Computed values

Calculations on AsTaO4 in Cmmm (under 1.5 GPa) with PBEsol yield a longest center-to-vertex distance in the Ta coordination polyhedron of 2.018 Å and a relative volume change of -0.881 %.
With PBE+D3(BJ), we obtain for ordered Ta0.5Nb0.5MoS4 in Imm2 (remark: doubtful) a density of states within about 0.4 eV of the Fermi energy of 0.344 states/eV per atom.
Calculations on a nanosheet of ordered SnSe0.5Te0.5 with LDA yield a VBM depth below vacuum of 4.3 eV.
With PBE, we obtain for trimolybdenum phosphide in I-42m a density of states within about 0.4 eV of the Fermi energy of 0.667 states/eV per atom.